orthorhombic CoHfSi in Pnma, no. 62, scandium substitutional on hafnium (Sc_Hf), substitution level 1/8
functional: r²SCAN+SOC
remark: doubtful: it includes the strain energy of another functional's geometry
substitution energy E_sub: 0.12 eV

SrLa3MgIn3 in R3m
functional: PET-MAD-S 1.6 (machine-learned potential)
cell volume per atom: 31.5 Å^3/atom